DFT results

Formula	Space group	Theory	Result
V3Ru2Ga2	R-3m	r2SCAN meta-GGA	elastic shear modulus 103 GPa; tensile modulus 263 GPa; Poisson's coefficient ν 0.27; theoretical density 8.66 g/cc; bulk modulus B 195 GPa; universal anisotropy factor AU 0.47
Y6Mg23Sb	Fm-3m	r2SCAN meta-GGA	Fermi-level DOS including spin-orbit effects 0.62 per eV per atom
KGaBr3	P21/m	r2SCAN+rVV10	shortest Ga–Br distance 2.40 angstrom; shortest K–Br distance 3.17 angstrom
tetragonal Ca3Mn2O7	-	r2SCAN+U	largest on-site spin moment (sphere-integrated) 2.47 Bohr magnetons
CoNi4Cu5	C2/m	r2SCAN+SOC	magnetocrystalline anisotropy K 0.14 MJ/m³; E_MCA 0.099 meV per magnetic atom; anisotropy field Ba 0.90 T; dimensionless magnetic hardness (κ) 1.06; theoretical limit of the magnetic energy product (BH)_max 32 kJ/m³; spin-only saturation magnetization μ₀M_s 0.40 T
Rb3Y2SbTe6	C2/m	r2SCAN+rVV10 shifted to the HSE06 gap	n(589 nm, E ⊥ ab) 2.87; refractive index nb at 589 nm 3.42; na(589 nm) 3.42
CmPSe4	P-1	r2SCAN+rVV10 shifted to the HSE06 gap	n(0) 2.58; ε∞ 6.64; refractive index n (λ = 589 nm) 2.82; long-wavelength Δn 0.203; Δn(589 nm) 0.268; absorption threshold for vertical transitions at α = 1 μm⁻¹ 2.46 eV
silver(I) hexafluoroantimonate	Ia-3	HSE06 hybrid DFT	calculated minimum direct band gap 3.73 eV; calculated band gap including spin-orbit coupling 3.57 eV; calculated lowest direct bandgap including spin-orbit interaction 3.57 eV